DFT results

Calculations on Sr₂MnPt₃Ga₄ (space group P4̄m2) with r2SCAN yield a plasma energy ħω_p of 3.14 eV, a √⟨v_F²⟩ of 3.90 ×10⁵ m/s, a figure of merit ρ0λ of 20.4 ×10⁻¹⁶ Ω m², a minimum plasma frequency of 2.32 eV, an ωp,max of 3.48 eV and a best-axis ρλ of 16.4 ×10⁻¹⁶ Ω m².

With r2SCAN, we obtain for LaRh2As2 (space group I4/mmm) a plasma energy ħω_p of 4.37 eV, a √⟨v_F²⟩ of 4.00 ×10⁵ m/s, a figure of merit ρ0λ of 12.1 ×10⁻¹⁶ Ω m², a minimum plasma frequency of 4.06 eV, an ωp,max of 4.92 eV and a best-axis ρλ of 10.8 ×10⁻¹⁶ Ω m².

Calculations on Sr₅Ga₂Sn (space group I4/mcm) with r2SCAN yield a plasma energy ħω_p of 1.68 eV, a √⟨v_F²⟩ of 2.68 ×10⁵ m/s, a figure of merit ρ0λ of 54.8 ×10⁻¹⁶ Ω m², a minimum plasma frequency of 0.95 eV, an ωp,max of 1.94 eV and a best-axis ρλ of 42.9 ×10⁻¹⁶ Ω m².

With r2SCAN, we obtain for Fe₂Pt₉Au (space group P4/mmm) a plasma energy ħω_p of 5.12 eV, a √⟨v_F²⟩ of 4.61 ×10⁵ m/s, a figure of merit ρ0λ of 10.1 ×10⁻¹⁶ Ω m², a minimum plasma frequency of 4.47 eV, an ωp,max of 5.42 eV and a best-axis ρλ of 8.97 ×10⁻¹⁶ Ω m².

Calculations on CaAgGe₂ (space group Pnma) with r2SCAN yield a plasma energy ħω_p of 3.32 eV, a √⟨v_F²⟩ of 5.93 ×10⁵ m/s, a figure of merit ρ0λ of 28.4 ×10⁻¹⁶ Ω m², a minimum plasma frequency of 2.03 eV, an ωp,max of 4.43 eV and a best-axis ρλ of 16.8 ×10⁻¹⁶ Ω m².

Calculations on Li3AgHg (space group C2/c) with r2SCAN yield a plasma energy ħω_p of 6.34 eV, a √⟨v_F²⟩ of 9.26 ×10⁵ m/s, a figure of merit ρ0λ of 11.8 ×10⁻¹⁶ Ω m², a minimum plasma frequency of 5.59 eV, an ωp,max of 6.78 eV and a best-axis ρλ of 10.4 ×10⁻¹⁶ Ω m².

With r2SCAN, we obtain for Hf₄CN₂ (space group C2/m) a plasma energy ħω_p of 3.82 eV, a √⟨v_F²⟩ of 5.52 ×10⁵ m/s, a figure of merit ρ0λ of 19.1 ×10⁻¹⁶ Ω m², a minimum plasma frequency of 3.44 eV, an ωp,max of 4.42 eV and a best-axis ρλ of 14.3 ×10⁻¹⁶ Ω m².

Calculations on Y₂Ni₄Ge₃P (space group P4mm) with r2SCAN yield a plasma energy ħω_p of 4.55 eV, a √⟨v_F²⟩ of 4.79 ×10⁵ m/s, a figure of merit ρ0λ of 12.1 ×10⁻¹⁶ Ω m², a minimum plasma frequency of 3.98 eV, an ωp,max of 5.51 eV and a best-axis ρλ of 9.41 ×10⁻¹⁶ Ω m².

Calculations on Pd6SiSb2 (space group P-62m) with r2SCAN yield a plasma energy ħω_p of 4.13 eV, a √⟨v_F²⟩ of 4.74 ×10⁵ m/s, a figure of merit ρ0λ of 16.9 ×10⁻¹⁶ Ω m², a minimum plasma frequency of 3.77 eV, an ωp,max of 4.29 eV and a best-axis ρλ of 15.2 ×10⁻¹⁶ Ω m².

With r2SCAN, we obtain for TaV₃Ru₆ (space group P2₁/m) a plasma energy ħω_p of 2.62 eV, a √⟨v_F²⟩ of 2.63 ×10⁵ m/s, a figure of merit ρ0λ of 22.7 ×10⁻¹⁶ Ω m², a minimum plasma frequency of 2.11 eV, an ωp,max of 3.12 eV and a best-axis ρλ of 17.1 ×10⁻¹⁶ Ω m².

Calculations on GdScSi (space group I4/mmm) with r2SCAN yield a plasma energy ħω_p of 2.31 eV, a √⟨v_F²⟩ of 3.25 ×10⁵ m/s, a figure of merit ρ0λ of 32.2 ×10⁻¹⁶ Ω m², a minimum plasma frequency of 1.58 eV, an ωp,max of 2.60 eV and a best-axis ρλ of 25.6 ×10⁻¹⁶ Ω m².

With r2SCAN, we obtain for ScFe₄Ga₈ (space group I4/mmm) a plasma energy ħω_p of 4.29 eV, a √⟨v_F²⟩ of 4.72 ×10⁵ m/s, a figure of merit ρ0λ of 14.2 ×10⁻¹⁶ Ω m², a minimum plasma frequency of 3.47 eV, an ωp,max of 4.65 eV and a best-axis ρλ of 12.0 ×10⁻¹⁶ Ω m².

Calculations on ScRh6Ga5 (space group Cmmm) with r2SCAN yield a plasma energy ħω_p of 3.98 eV, a √⟨v_F²⟩ of 5.36 ×10⁵ m/s, a figure of merit ρ0λ of 18.9 ×10⁻¹⁶ Ω m², a minimum plasma frequency of 3.41 eV, an ωp,max of 4.45 eV and a best-axis ρλ of 15.7 ×10⁻¹⁶ Ω m².

Calculations on Ca₅YS₆ (space group C2/m) with r2SCAN yield a plasma energy ħω_p of 2.91 eV, a √⟨v_F²⟩ of 6.08 ×10⁵ m/s, a figure of merit ρ0λ of 36.0 ×10⁻¹⁶ Ω m², a minimum plasma frequency of 2.80 eV, an ωp,max of 3.07 eV and a best-axis ρλ of 32.6 ×10⁻¹⁶ Ω m².

Calculations on Ti2CdC (space group P63/mmc) with r2SCAN yield a plasma energy ħω_p of 4.16 eV, a √⟨v_F²⟩ of 4.77 ×10⁵ m/s, a figure of merit ρ0λ of 14.5 ×10⁻¹⁶ Ω m², a minimum plasma frequency of 1.79 eV, an ωp,max of 4.94 eV and a best-axis ρλ of 10.4 ×10⁻¹⁶ Ω m².

Calculations on Mg₂Ag₃Al (space group Cmcm) with r2SCAN yield a plasma energy ħω_p of 7.05 eV, a √⟨v_F²⟩ of 11.3 ×10⁵ m/s, a figure of merit ρ0λ of 11.6 ×10⁻¹⁶ Ω m², a minimum plasma frequency of 6.68 eV, an ωp,max of 7.72 eV and a best-axis ρλ of 10.5 ×10⁻¹⁶ Ω m².

Calculations on Zr₂RhAu (space group P4/mmm) with r2SCAN yield a plasma energy ħω_p of 4.51 eV, a √⟨v_F²⟩ of 4.36 ×10⁵ m/s, a figure of merit ρ0λ of 11.3 ×10⁻¹⁶ Ω m², a minimum plasma frequency of 2.48 eV, an ωp,max of 5.24 eV and a best-axis ρλ of 8.39 ×10⁻¹⁶ Ω m².

Calculations on TlGeVTe₃ (space group P2₁/m) with r²SCAN+rVV10 yield a plasma energy ħω_p of 0.47 eV, a √⟨v_F²⟩ of 1.67 ×10⁵ m/s, a figure of merit ρ0λ of 490 ×10⁻¹⁶ Ω m², a minimum plasma frequency of 0.25 eV, an ωp,max of 0.62 eV and a best-axis ρλ of 346 ×10⁻¹⁶ Ω m².

With r2SCAN, we obtain for Sr₂Pd₂Pt (space group C2/c) a plasma energy ħω_p of 2.43 eV, a √⟨v_F²⟩ of 4.03 ×10⁵ m/s, a figure of merit ρ0λ of 37.5 ×10⁻¹⁶ Ω m², a minimum plasma frequency of 2.01 eV, an ωp,max of 3.01 eV and a best-axis ρλ of 23.5 ×10⁻¹⁶ Ω m².

With r2SCAN, we obtain for La₂MgIr₃Ge₄ (space group P4̄m2) a plasma energy ħω_p of 3.74 eV, a √⟨v_F²⟩ of 4.40 ×10⁵ m/s, a figure of merit ρ0λ of 16.5 ×10⁻¹⁶ Ω m², a minimum plasma frequency of 2.01 eV, an ωp,max of 4.36 eV and a best-axis ρλ of 12.6 ×10⁻¹⁶ Ω m².

Calculations on La₃Au₂Ge₄ (space group C2/m) with r2SCAN yield a plasma energy ħω_p of 2.70 eV, a √⟨v_F²⟩ of 3.62 ×10⁵ m/s, a figure of merit ρ0λ of 28.3 ×10⁻¹⁶ Ω m², a minimum plasma frequency of 1.95 eV, an ωp,max of 3.40 eV and a best-axis ρλ of 20.9 ×10⁻¹⁶ Ω m².

Calculations on Cs₅Ce₂Cl₁₂ (space group C2/m) with r²SCAN+U yield a plasma energy ħω_p of 0.04 eV, a √⟨v_F²⟩ of 0.05 ×10⁵ m/s, a minimum plasma frequency of 0.02 eV, an ωp,max of 0.06 eV, a best-axis ρλ of 684 ×10⁻¹⁶ Ω m² and a current spin polarization of 100 %.

Calculations on SrNiSi3 (space group I4mm) with r2SCAN yield a plasma energy ħω_p of 4.77 eV, a √⟨v_F²⟩ of 6.95 ×10⁵ m/s, a figure of merit ρ0λ of 15.7 ×10⁻¹⁶ Ω m², a minimum plasma frequency of 3.70 eV, an ωp,max of 5.22 eV and a best-axis ρλ of 13.8 ×10⁻¹⁶ Ω m².

With r²SCAN+rVV10, we obtain for Sr₃Sb₅ (space group P1̄) a plasma energy ħω_p of 3.69 eV, a √⟨v_F²⟩ of 7.17 ×10⁵ m/s, a figure of merit ρ0λ of 28.6 ×10⁻¹⁶ Ω m², a minimum plasma frequency of 1.39 eV, an ωp,max of 5.35 eV and a best-axis ρλ of 14.8 ×10⁻¹⁶ Ω m².

Calculations on SrCaPd₂Zn (space group Imm2) with r2SCAN yield a plasma energy ħω_p of 4.66 eV, a √⟨v_F²⟩ of 6.58 ×10⁵ m/s, a figure of merit ρ0λ of 15.8 ×10⁻¹⁶ Ω m², a minimum plasma frequency of 4.08 eV, an ωp,max of 5.40 eV and a best-axis ρλ of 12.7 ×10⁻¹⁶ Ω m².

With r2SCAN, we obtain for YCuAu₄Zn₂ (space group R3̄m) a plasma energy ħω_p of 6.00 eV, a √⟨v_F²⟩ of 8.12 ×10⁵ m/s, a figure of merit ρ0λ of 11.8 ×10⁻¹⁶ Ω m², a minimum plasma frequency of 4.21 eV, an ωp,max of 6.72 eV and a best-axis ρλ of 9.65 ×10⁻¹⁶ Ω m².

With r2SCAN, we obtain for Sc₄GeTeSe₂ (space group P2/m) a plasma energy ħω_p of 3.55 eV, a √⟨v_F²⟩ of 5.14 ×10⁵ m/s, a figure of merit ρ0λ of 20.9 ×10⁻¹⁶ Ω m², a minimum plasma frequency of 2.80 eV, an ωp,max of 4.05 eV and a best-axis ρλ of 16.8 ×10⁻¹⁶ Ω m².

Calculations on CrFeB₂ (space group Amm2) with r2SCAN yield a plasma energy ħω_p of 3.96 eV, a √⟨v_F²⟩ of 3.93 ×10⁵ m/s, a figure of merit ρ0λ of 12.6 ×10⁻¹⁶ Ω m², a minimum plasma frequency of 3.88 eV, an ωp,max of 4.08 eV and a best-axis ρλ of 11.8 ×10⁻¹⁶ Ω m².

With r²SCAN+U, we obtain for CePuI4 (space group Imma) a plasma energy ħω_p of 0.95 eV, a √⟨v_F²⟩ of 1.62 ×10⁵ m/s, a figure of merit ρ0λ of 115 ×10⁻¹⁶ Ω m², a minimum plasma frequency of 0.88 eV, an ωp,max of 1.04 eV and a best-axis ρλ of 92.4 ×10⁻¹⁶ Ω m².

With r2SCAN, we obtain for Ba₂Au₅In₃ (space group Ibam) a plasma energy ħω_p of 3.49 eV, a √⟨v_F²⟩ of 5.47 ×10⁵ m/s, a figure of merit ρ0λ of 23.8 ×10⁻¹⁶ Ω m², a minimum plasma frequency of 3.22 eV, an ωp,max of 3.66 eV and a best-axis ρλ of 20.8 ×10⁻¹⁶ Ω m².

With r2SCAN, we obtain for YAl3 (space group P63/mmc) a plasma energy ħω_p of 4.47 eV, a √⟨v_F²⟩ of 7.72 ×10⁵ m/s, a figure of merit ρ0λ of 20.4 ×10⁻¹⁶ Ω m², a minimum plasma frequency of 4.20 eV, an ωp,max of 4.97 eV and a best-axis ρλ of 18.0 ×10⁻¹⁶ Ω m².

Calculations on La₃Pd₁₂Sn (space group P4/mmm) with r2SCAN yield a plasma energy ħω_p of 3.25 eV, a √⟨v_F²⟩ of 5.61 ×10⁵ m/s, a figure of merit ρ0λ of 27.7 ×10⁻¹⁶ Ω m², a minimum plasma frequency of 2.73 eV, an ωp,max of 3.48 eV and a best-axis ρλ of 24.1 ×10⁻¹⁶ Ω m².